Calculated properties

[HISS] O vacancy near the interface between monoclinic HfO2(001) and amorphous SiO2, HfO2 on top, 2.2 Å into the amorphous SiO2 from interface 1, total charge 0, reaction: among the atoms of Si-Si + a free H atom, a step that breaks Si-Si and Si-O and forms Si-H (remark: one path at one site in one model; not checked against measurements): energy of the initial state relative to the neutral site alone and a free H atom = 0.01 eV, energy of the final state relative to the neutral site alone and a free H atom = -1.25 eV
[HSE] O vacancy near the o-Hf0.5Zr0.5O2(100)/a-SiO2 interface, 1.8 Å into the amorphous SiO2 from interface 1, total charge 0, reaction: Si-Si + a free H atom → Si• + H-Si, or a bridge of H (remark: one path at one site in one model; an end point may not be fully relaxed; may include a change elsewhere in the stack; not checked against measurements): energy of the initial state relative to the neutral site alone and a free H atom = 0.08 eV, energy of the transition state relative to the neutral site alone and a free H atom = 0.14 eV